Calculated properties

Nb3B4 (space group Immm, No. 71)
functional: r2SCAN meta-GGA
remark: not checked against measurements
product of bulk resistivity and electron mean free path for current along a, with constant mean free path: 8.77 ×10⁻¹⁶ Ω m²
ρλ along the b axis at constant λ: 10.9 ×10⁻¹⁶ Ω m²
product of bulk resistivity and electron mean free path for current along c, with constant mean free path: 12.5 ×10⁻¹⁶ Ω m²
orientation-averaged ρ₀λ figure of merit in the constant-mean-free-path approximation: 10.5 ×10⁻¹⁶ Ω m²